Calculated properties

At the DFT-r2SCAN level, orthorhombic Zr2HfO [Pnna, orthorhombic] shows a resistivity–mean free path product along the worst axis of 69.1 ×10⁻¹⁶ Ω m².

At the DFT-r2SCAN level, tetragonal ZnAg2Pd [P4/mmm, tetragonal] shows a resistivity–mean free path product along the worst axis of 20.2 ×10⁻¹⁶ Ω m².

According to DFT-r2SCAN, Hf2ZrGe [Cmcm] has a resistivity–mean free path product along the worst axis of 38.4 ×10⁻¹⁶ Ω m².

At the DFT-r2SCAN level, Ba2Sc2Mg15 [R-3m] shows a resistivity–mean free path product along the worst axis of 26.5 ×10⁻¹⁶ Ω m² and a spin polarization of the current of -13 %.

At the DFT-r2SCAN level, orthorhombic AgSrGe2 [Pnma, orthorhombic] shows a resistivity–mean free path product along the worst axis of 74.5 ×10⁻¹⁶ Ω m².

At the r²SCAN+rVV10 level, monoclinic BiLa4As2P [P2/m, monoclinic] shows a resistivity–mean free path product along the worst axis of 535 ×10⁻¹⁶ Ω m².

According to DFT-r2SCAN, orthorhombic IrYbSi [Pnma, orthorhombic] has a resistivity–mean free path product along the worst axis of 40.6 ×10⁻¹⁶ Ω m².

At the DFT-r2SCAN level, rhombohedral ZnPd8La3 [R3m, rhombohedral] shows a resistivity–mean free path product along the worst axis of 38.8 ×10⁻¹⁶ Ω m².

At the DFT-r2SCAN level, Nb2FePt [P4/mmm] shows a resistivity–mean free path product along the worst axis of 14.0 ×10⁻¹⁶ Ω m² and a spin polarization of the current of 21 %.

At the DFT-r2SCAN level, monoclinic Cu2Pd2ZrHf2As4 [Pm, monoclinic] shows a resistivity–mean free path product along the worst axis of 37.2 ×10⁻¹⁶ Ω m².

According to DFT-r2SCAN, hexagonal NiSc6P2 [P-62m, hexagonal] has a resistivity–mean free path product along the worst axis of 56.2 ×10⁻¹⁶ Ω m² and a spin polarization of the current of 45 %.

At the DFT-r2SCAN level, Ba3Al2Si2 [Immm] shows a resistivity–mean free path product along the worst axis of 441 ×10⁻¹⁶ Ω m².

At the DFT-r2SCAN level, tetragonal PdNi2Ti2 [P4/mbm, tetragonal] shows a resistivity–mean free path product along the worst axis of 25.2 ×10⁻¹⁶ Ω m².

According to DFT-r2SCAN, orthorhombic PtPd8Fe2 [Immm, orthorhombic] has a resistivity–mean free path product along the worst axis of 23.1 ×10⁻¹⁶ Ω m² and a spin polarization of the current of 56 %.

According to DFT-r2SCAN, orthorhombic Pt3Rh3Ru2 [Immm, orthorhombic] has a resistivity–mean free path product along the worst axis of 7.50 ×10⁻¹⁶ Ω m².

According to DFT-r2SCAN, monoclinic In2Au3Pd2 [C2/m, monoclinic] has a resistivity–mean free path product along the worst axis of 14.3 ×10⁻¹⁶ Ω m².

At the DFT-r2SCAN level, hexagonal Pd6ScSi4 [P-6m2, hexagonal] shows a resistivity–mean free path product along the worst axis of 29.4 ×10⁻¹⁶ Ω m².

At the DFT-r2SCAN level, monoclinic CuLaGe3 [P2/m, monoclinic] shows a resistivity–mean free path product along the worst axis of 59.3 ×10⁻¹⁶ Ω m².

According to DFT-r2SCAN, SrMg5In2 [Immm] has a resistivity–mean free path product along the worst axis of 20.7 ×10⁻¹⁶ Ω m².

According to DFT-r2SCAN, Cu5Si [Amm2] has a resistivity–mean free path product along the worst axis of 12.0 ×10⁻¹⁶ Ω m².

According to DFT-r2SCAN, SrPt2InSn [P21/m] has a resistivity–mean free path product along the worst axis of 26.6 ×10⁻¹⁶ Ω m².

At the DFT-r2SCAN level, Sc2NiP [Amm2] shows a resistivity–mean free path product along the worst axis of 36.2 ×10⁻¹⁶ Ω m².

According to DFT-r2SCAN, BaSrAu4 [P6/mmm] has a resistivity–mean free path product along the worst axis of 40.5 ×10⁻¹⁶ Ω m².

At the DFT-r2SCAN level, La3SnGe [Fmmm] shows a resistivity–mean free path product along the worst axis of 165 ×10⁻¹⁶ Ω m².

At the DFT-r2SCAN level, hexagonal IrYAs [P-62m, hexagonal] shows a resistivity–mean free path product along the worst axis of 65.4 ×10⁻¹⁶ Ω m².

At the DFT-r2SCAN level, rhombohedral Cr8Mn3CuS16 [R3m, rhombohedral] shows a resistivity–mean free path product along the worst axis of 227 ×10⁻¹⁶ Ω m² and a spin polarization of the current of 100 %.

At the DFT-r2SCAN level, rhombohedral Pd9Ca2Ba [R-3m, rhombohedral] shows a resistivity–mean free path product along the worst axis of 37.4 ×10⁻¹⁶ Ω m².

According to DFT-r2SCAN, orthorhombic Al6Cu5Y3 [Pmmn, orthorhombic] has a resistivity–mean free path product along the worst axis of 53.0 ×10⁻¹⁶ Ω m².

According to r²SCAN+rVV10, tetragonal Bi4Pd4La [I4/m, tetragonal] has a resistivity–mean free path product along the worst axis of 28.3 ×10⁻¹⁶ Ω m².

According to DFT-r2SCAN, monoclinic In7Ag4Ba3 [C2/m, monoclinic] has a resistivity–mean free path product along the worst axis of 38.9 ×10⁻¹⁶ Ω m².

At the DFT-r2SCAN level, tetragonal Pt4Ca2LiGe3 [P-4m2, tetragonal] shows a resistivity–mean free path product along the worst axis of 29.4 ×10⁻¹⁶ Ω m².

At the DFT-r2SCAN level, monoclinic CoSc4Sb [C2/c, monoclinic] shows a resistivity–mean free path product along the worst axis of 127 ×10⁻¹⁶ Ω m² and a spin polarization of the current of -26 %.